DFT results

YPtGe2 (Immm), mobile holes (h⁺)
functional: HSE06 + SOC
maximum PF/τ at 300 K: 0.60 ×10¹⁰ W/(m K² s)
maximum PF/τ at 600 K: 2.4 ×10¹⁰ W/(m K² s)
maximum PF/τ at 900 K: 4.5 ×10¹⁰ W/(m K² s)

SrGeSe2 (Pmc21)
functional: r2SCAN+rVV10
volume: 26 A^3/atom

Rb3K3SrI8 (R-3m)
functional: r2SCAN+rVV10
max. phonon frequency: 143 cm⁻¹
highest LO phonon frequency at Γ: 143 cm⁻¹
average phonon frequency ⟨ω⟩: 72 cm⁻¹
Debye temperature ΘD based on the mean phonon frequency ⟨ω⟩: 139 K
largest phonon band gap: 0 cm⁻¹
vibrational zero-point energy: 13.5 meV/atom

NaBeAs (P6_3/mmc), at 600 K
functional: r2SCAN
upper cut-off frequency enclosing 50% of the integrated spectral thermal conductivity κ(ω) for 100 nm grains: 106 cm⁻¹
upper cut-off frequency enclosing 90% of the integrated spectral thermal conductivity κ(ω) for 100 nm grains: 347 cm⁻¹

ErBi2O4Cl (P4/mmm), at 300 K
functional: r2SCAN
cubic-to-harmonic force ratio in percent at classical thermal displacements: 15
Γ_4ph as a percentage of Γ_total for heat-carrying phonons: 8
percentage of κ_lat carried by phonon coherences: 3

LiHgPO4 (P-42_1m)
functional: r2SCAN
E_form: -1.9 eV/atom

double perovskite Ba2ScTaO6 (Fm-3m), electrons
functional: r2SCAN + SOC
thermopower at 300 K for a doping level of 1e+18 cm⁻³: -538 μV K⁻¹
thermopower at 300 K for a doping level of 1e+19 cm⁻³: -343 μV K⁻¹
thermopower at 300 K for a doping level of 1e+20 cm⁻³: -170 μV K⁻¹
thermopower at 300 K for a doping level of 1e+21 cm⁻³: -69 μV K⁻¹

C14H12CdN8S2 (P-1), electrons
functional: HSE06 + SOC
remark: The electrons are so heavy that they may hop rather than move in bands, which the calculation assumes
maximum PF/τ at 300 K: 5.7 ×10¹⁰ W/(m K² s)
maximum PF/τ at 600 K: 6.6 ×10¹⁰ W/(m K² s)
maximum PF/τ at 900 K: 5.7 ×10¹⁰ W/(m K² s)

Cd2GeP4 (Pnma), n-type conduction
functional: r2SCAN + SOC
remark: The undoped crystal's own electrons and holes change the coefficient by 10 μV/K or more up to 10¹⁸ per cm³ at 900 K, and the second set's often at heavier doping and lower temperature too. Those values hang on the gap, and on giving electrons and holes the same relaxation time. r2SCAN usually makes a gap too narrow. HSE06 gives these bands a gap of 1.26 eV
thermopower at 900 K for a doping level of 1e+18 cm⁻³: -439 μV K⁻¹
thermopower at 900 K for a doping level of 1e+19 cm⁻³: -445 μV K⁻¹
thermopower at 900 K for a doping level of 1e+20 cm⁻³: -254 μV K⁻¹
thermopower at 900 K for a doping level of 1e+21 cm⁻³: -88 μV K⁻¹

YAlTeO6 (P-31c), at 300 K
functional: r2SCAN
cubic-to-harmonic force ratio in percent at classical thermal displacements: 12
Γ_4ph as a percentage of Γ_total for heat-carrying phonons: 2
percentage of κ_lat carried by phonon coherences: 3

PbTa4O11 (R32)
functional: r2SCAN
phonon free energy at 50 K: 67 meV/atom
phonon free energy at 100 K: 64 meV/atom
phonon free energy at 200 K: 54 meV/atom
phonon free energy at 298 K: 35 meV/atom
phonon free energy at 600 K: -56 meV/atom
phonon free energy at 1000 K: -233 meV/atom

2H-SnS2 (P-3m1)
functional: HSE06
high-frequency dielectric constant ε∞: 6.45
index of refraction: 2.54
linear birefringence: 0.491
sub-bandgap reflectance: 0.189
αel: 10.7 Å³ per formula unit
observed: electronic permittivity 5.7 (along c, infrared reflectivity), refractive index 2.16 (at 589 nm, least principal value), size of the birefringence 0.69 (CdI2 type, single crystal, at 690 nm)

BaRuO3 (P3m1)
functional: r2SCAN and PBEsol+U
high-frequency dielectric constant ε∞: 9.05
ε0 − ε∞: 20.4
index of refraction: 3.01
linear birefringence: 1.920
sub-bandgap reflectance: 0.251
αel: 12.7 Å³ per formula unit

K5CuSb2 (R-3m)
functional: r2SCAN + SOC
remark: The undoped crystal's own electrons and holes change the coefficient by 10 μV/K or more up to 10¹⁸ per cm³ at 900 K, and the second set's often at heavier doping and lower temperature too. Those values hang on the gap, and on giving electrons and holes the same relaxation time. r2SCAN usually makes a gap too narrow. HSE06 gives these bands a gap of 1.34 eV
intrinsic conductivity per unit relaxation time (σ/τ) at T = 900 K: 0.0035 ×10¹⁸ per Ω m s

Na5PuO6 (C2/m)
functional: r2SCAN and HSE06
static k value: 11

ZnPtF6 (P-31c), at 300 K
functional: r2SCAN
cubic-to-harmonic force ratio in percent at classical thermal displacements: 17
Γ_4ph as a percentage of Γ_total for heat-carrying phonons: 8
percentage of κ_lat carried by phonon coherences: 8